First-principles data

intermetallic HfTaWMo [Cmm2], on the lattice of TiTaWMo by SG4 -> density of states within about 0.2 eV of the Fermi level 0.916 states/eV per atom, mean Fermi velocity 4.641 10⁵ m/s, Drude plasma energy (mean over directions) 7.335 eV, resistivity times mean free path, ρλ (mean over directions) 6.223 10⁻¹⁶ Ω m²